RuPtAl2 in P4/mmm, neutral Al vacancy, 32-atom cell, from the pure elements
functional: DFT-r2SCAN
E_f: 2.75 eV